At the HSE06+D3 level, C₂₆H₈Br₂F₁₄N₂O₄ [P1̄, triclinic] (at 1 gigapascals) (remark: doubtful) shows a hole effective mass (harmonic mean over directions) of 4.760 m_e.
According to DFT (PBEsol), Ba2BiTaO6 [C2/m] (+0.75% uniaxial strain along [001]) has a mean atomic volume of 15.6 Å³/atom.
At the MS-PBEl level, NaWF₆ [Fm3̄m, cubic] shows a theoretical electronic band gap of 0.00 eV.
At the r2SCAN meta-GGA level, Sc₁₀FeRu [P1̄, triclinic] (remark: doubtful: it includes the strain energy of another functional's geometry) shows an enthalpy of formation of -0.09 eV atom⁻¹.
At the r2SCAN meta-GGA level, Ag₂FeCuSb₂O₈ [P4̄, tetragonal] shows a polycrystalline shear wave velocity of 1.627 km s⁻¹ and a ΘD (elastic) of 222.2 K.
According to r2SCAN+D3(BJ), CsCuAs [C2/m, monoclinic] has a mean atomic volume of 30.4 Å³/atom.
At the PET-MAD-S 1.6 (machine-learned potential) level, HfTiIn₄Al₆ [I4̄2m, tetragonal] (remark: without LO-TO splitting) shows a highest Γ-point phonon frequency of 306 cm-1.
According to HSE06 hybrid DFT, AlB₂N₃ [P6₃/m, hexagonal] (remark: doubtful: it includes the strain energy of another functional's geometry) has an enthalpy of formation of -1.07 eV atom⁻¹.
According to GLLB-SC, In5AlP6 [Pm] (+1.5% biaxial strain in the (010) plane) has an electron band mass of 0.10 m_e.
According to MACE-MPA-0 (machine-learned potential), Ni₄Al₅ [P1̄, triclinic] has a B0 of 140 GPa.
At the DFT-LDA level, Pb₂HgS₂I₂ [C2/m, monoclinic] (remark: without LO-TO splitting) shows a highest Γ-point phonon frequency of 355 cm-1.
According to PET-OMat-S (machine-learned potential), HgZnTe2 [P3m1] has an enthalpy of formation of -0.29 eV atom⁻¹.
According to r2SCAN meta-GGA, RbIrS2 [P63/mmc] has a theoretical electronic band gap of 1.47 eV.
According to AM05, Ba₂LiAuIn₄ [Amm2, orthorhombic] has a mean density of states in a window of roughly ±0.2 eV centred on EF of 0.510 states/eV per atom.
According to HSE06+D3, BrI [Cmcm, orthorhombic] ((001) in-plane biaxial strain of -3%) has a longest Br bond length in the first coordination shell of 2.713 Å and a relative change in the (001) interplanar spacing of 1.947 %.
At the DFT (PBEsol) level, Cu₂HgSnS₂Se₂ [Ama2, orthorhombic] shows an enthalpy of formation of -0.27 eV atom⁻¹.